Compound; Method; Remark; Result
AuSn(10-10)/CaIn2P2(0001) stack; r2SCAN+rVV10 with HSE06 band edges; this method failed a lab check: a barrier's change between two metals on one substrate; "n-SBH 1.14 eV; p-SBH 0.00332 eV"
KCl(100) grown on CaSO4(010); r2SCAN+rVV10 with HSE06 band edges; -; "valence band discontinuity ΔEv (positive if higher in the film) 1.07 eV; conduction band discontinuity ΔEc (positive if higher in the film) -0.549 eV"